First-principles data

tetragonal ordered Ga0.2Al0.8N (space group I-4), (100) facet, 10.4-Å-thick slab | r²SCAN | surface energy: 4.37 J/m2
MgCd2Hg2Se5 (space group I-4m2), (100) surface, 4.3 Å film | MACE-MPA-0 (machine-learned potential) | surface energy: 0.18 J/m2
Ta8V (space group I4/mmm), (110) surface, 13.8 Å film | GGA-PBEsol | surface energy: 2.56 J/m2
tetragonal FeTa6V (space group I4/mmm), (100) facet, 8.9-Å-thick slab | HSE (remark: doubtful: it includes the strain energy of another functional's geometry) | surface energy: 2.73 J/m2
tetragonal Al3NiRh2 (space group P4/mmm), (110) facet, 8.4-Å-thick slab | LDA (remark: doubtful: it includes the strain energy of another functional's geometry) | surface energy: 2.17 J/m2
rhombohedral CuF6Ni (space group R-3), (11-20) facet, 7.3-Å-thick slab | PET-OMat-S (machine-learned potential) | surface energy: 0.52 J/m2
monoclinic Fe2Ni5 (space group C2/c), (100) facet, 10.9-Å-thick slab | r²SCAN | surface energy: 2.55 J/m2
cubic potassium hexabromoiridate(IV) (space group Fm-3m), (111) facet, 5.9-Å-thick slab | r²SCAN | surface energy: 0.09 J/m2
hexagonal B4HfTa (space group P6/mmm), (11-20) facet, 4.7-Å-thick slab | SevenNet-l3i5 (machine-learned potential) | surface energy: 2.37 J/m2
YRuSn2 (space group Cmcm), (001) surface, 11.0 Å film | GGA-PBEsol | surface energy: 1.34 J/m2
orthorhombic B2Ir3 (space group Fdd2), (010) facet, 9.0-Å-thick slab | BEEF-vdW (remark: doubtful: it includes the strain energy of another functional's geometry) | surface energy: 2.60 J/m2
hexagonal Co5Mo (space group P-62m), (10-10) facet, 15.1-Å-thick slab | MACE-MPA-0 (machine-learned potential) | surface energy: 2.87 J/m2